methylated amorphous SiO2 (a model of SiOCH), with 2.8 Si-CH3 and 1.4 OH per nm², carrying the product of O-H* + Ru(EtCp)(dmpd) → O-Ru(EtCp)* + Hdmpd, H2 adsorbed, 1.45 nm² periodic slab model / rev-vdW-DF2//r2SCAN+rVV10 (remark: not checked against measurements; one patch of a glass that a learned potential made; the precursor's own reaction is doubtful; the slab may have a lower form) / molecular ΔE_ads (negative for binding): -0.42 eV
bare Ru(0001), H2O adsorbed on a full inhibitor layer of 3-hexyne (bound by hexyne → C6H9* + ½ H2; 3.2 per nm²), 1.57 nm² cell / RPBE//r2SCAN+rVV10 (remark: r2SCAN+rVV10 missed its lab check on layers' densities and losses) / molecular ΔE_ads (negative for binding): 0.42 eV
bare W(110) slab, Mo(CO)6 adsorbed on a full inhibitor layer of pyridine (bound by pyridine → C5H4N* + ½ H2; 4.7 per nm²), less one molecule per cell,, 1.48 nm² periodic slab model / optB88-vdW//r2SCAN+rVV10 (remark: not checked against measurements) / molecular ΔE_ads (negative for binding): -0.81 eV
β-Si₃N₄(0001) with 6.0 OH/nm² and 6.0 NH/nm², tricarbonyl(2,3-dimethylbutadiene)ruthenium adsorbed, 1.50 nm² periodic slab model / ωB97M-V//r2SCAN+rVV10 (remark: not checked against measurements; the slab has a lower form) / molecular ΔE_ads (negative for binding): -0.71 eV
a-Al₂O₃ with a surface OH coverage of 7.2 per nm², MoO2Cl2 adsorbed on a full inhibitor layer of iodoethane (bound by EtI + H* → C2H5* + HI; 4.5 per nm²), less one molecule per cell,, 1.11 nm² periodic slab model / rev-vdW-DF2//r2SCAN+rVV10 (remark: not checked against measurements; one patch of a glass that a learned potential made; the slab has a lower form) / molecular ΔE_ads (negative for binding): -0.84 eV